Computed values

α-V2O5 / r2SCAN+rVV10 / max. EO coefficient rij 0.00 pm/V / maximum n³r 0.00 pm/V / maximum electro-optic figure of merit n³r/ε (ε along the field) 0.00 pm/V